DFT results

Compound; Space group; Method; E_f [eV atom⁻¹]; measured
D4-ordered silver antimony telluride; -; PBE; -0.09; AgSbTe2 (Fm-3m): formation enthalpy = -44.5 kJ/mol (298 K, EMF)
titanium disilicide; I41/amd; PBE; -0.56; TiSi2 (Fddd): formation enthalpy = -42.9 kcal/mol (298 K)